sigma-AlTa2, (201) slab | r2SCAN meta-GGA | surface energy 2.72 J/m2
rhombohedral C3Sn2Zr5 in R-3m, No. 166, (10-11) slab | r2SCAN meta-GGA | surface energy 1.90 J/m2
monoclinic CuF4Pd in C2/m, No. 12, (20-1) slab | r2SCAN meta-GGA (remark: perhaps lowered by a distortion) | surface energy 0.93 J/m2
orthorhombic Ca3Cu4Si4 in Immm, No. 71, (015) slab | r2SCAN meta-GGA | surface energy 1.13 J/m2